DFT results

Within r2SCAN, B diffusion along the coincidence interface of Cu(111) with bcc Ta(110) (matched at 14:10 surface cells, rotated by 10.2°, Ta strained by 3.1% and -2.7%) (remark: this method missed its lab check; an idealized interface) is found to have an excess energy of B on a substitutional site over the most favorable B configuration there of 0.72 eV and an excess energy of B on an interstitial site over the most favorable B configuration there of 0.00 eV.

The P–vacancy pair (P$_{\mathrm{Ge}}$–V$_{\mathrm{Ge}}$) in diamond-cubic germanium (at the measured lattice, charge -2, spin 1/2, about Cs symmetry, nucleus: Ge with 3 Ge at 2.48 to 2.53 Å, with the most spin, mean of 2 alike) was studied in DD-PBE0 on HSE06 geometries (remark: probably depends on the cell's size; sensitive to the k-mesh), where its net unpaired spin inside the atomic Voronoi polyhedron equals 0.133 electrons.

Within RPBE on r2SCAN geometries, Hf on W's site in amorphous W50Si20N30 (mean over sites) (remark: not checked against measurements; a learned potential made the glass) is found to have an E$_{f}$ of the substitutional defect relative to bulk Hf and bulk W of -1.51 eV.

Within PBEsol on r2SCAN geometries, Ga substituting for Si (Ga$_{\mathrm{Si}}$) in trinickel silicide [Pm-3m] (chemical potentials bounded by the elemental phases or spontaneous vacancy formation, competing compounds not considered) (remark: not checked against measurements) is found to have a Ga impurity formation energy in the Ni-rich limit, referenced to bulk Ga of -1.35 eV and a Ga impurity formation energy in the Si-rich limit, referenced to bulk Ga of 0.77 eV.

Within harmonic transition-state theory on optB88-vdW//rev-vdW-DF2, the surface reaction AlI$_{3}$(ads) → AlI$_{2}$(ads) + I(ads) on IrAl(110) (Al/Ir termination, Al precoverage 3.9 nm⁻²) (1.02 nm² of surface per periodic cell) (remark: the same calculation in rev-vdW-DF2 missed its lab check on clean surfaces' barriers; it may split as it lands; may be too fast, as any rise to the separated fragments isn't counted) is found to have a log10 k$_{f}$(200 °C) in s⁻¹ of 11.8, a log10 k$_{f}$(300 °C) in s⁻¹ of 11.9 and a log10 k$_{f}$(400 °C) in s⁻¹ of 12.0.

Within r2SCAN+rVV10, the reaction La-O + HCl → La-Cl + H-O of one molecule with one La-O bond in vitreous La$_{2}$Si$_{2}$O$_{7}$ (at one 2.16 Å La–O bond chosen for a low-energy product, with the attacked La bonded to 6 O and the leaving O bonded to 3 La at 127° and 138° to the bond, in the product) (remark: a learned potential made the glass; other bonds change too; the molecule falls apart with no barrier; the attacked bond doesn't fully break) is found to have a d(La–O) between the attacked and leaving atoms of 2.34 angstrom, a separation between the La under attack and the incoming molecule's Cl of 2.85 angstrom, a distance d(Cl–H) between the molecule's Cl and the H being transferred of 2.82 angstrom and a r(leaving O···transferred H) of 0.98 angstrom.

the gas-phase dissociative ionization e⁻ + GaMe3(thf) → GaMe3⁺ + THF + 2 e⁻ (thf: tetrahydrofuran) was studied in PBE0-D3(BJ)//ωB97X-D3(BJ) (remark: not checked against measurements), where its minimum energy thermochemically required for the reaction at 0 K equals 9.01 eV.

Interstitial N in HfZrO4 [Pc] (net spin 0 μB at charge +3 and 1 μB at charge +2, in a metastable form at charge +3) was studied in r2SCAN + one-dimensional multiphonon theory with HSE06 coupling (remark: a lower electronic state was found; the host also self-traps holes; such values missed their lab check badly, and real capture can be far faster), where its direct non-radiative multiphonon capture cross-section for holes at 300 K, defect initially in charge state +2 equals 9.8e-21 cm².